DFT results

crystal; space group; system; theory; result
AlHf3C; Cmcm, No. 63; -; r2SCAN+SOC; DOS within ~0.2 eV of EF 0.492 states/eV per atom
Cu5Ir3; P4mm, No. 99; -; SevenNet-l3i5 (machine-learned potential); cell volume per atom 13 Å³ per atom
Ca3Sr2Ba; P4/mmm, No. 123; under biaxial strain of -2% in the (100) plane; r2SCAN+D3(BJ); "DOS within ~0.2 eV of EF 1.350 states/eV per atom; E_strained − E_unstrained -0.268 meV/atom; average in-plane stress (tensile positive) -0.020 GPa"
HgNiC4N4S4; I-4; -; MACE-MPA-0 (machine-learned potential); enthalpy of formation 0.2 eV atom⁻¹